First-principles data

cubic diamond (carbon), substitutional Ni (NiC), charge -2, spin 1, about C3v symmetry, nucleus: C with 4 C at 1.48 to 1.55 Å, 2.63 Å from the atom with the most spin, mean of 3 alike
functional: DD-PBE0 on HSE06 geometries
isotropic ¹³C hyperfine coupling constant: -5.76 MHz
dipolar part of the ¹³C hyperfine interaction, (A∥ − A_iso)/2: 0.67 MHz
site spin magnetisation (Voronoi-cell integration): -0.004 electrons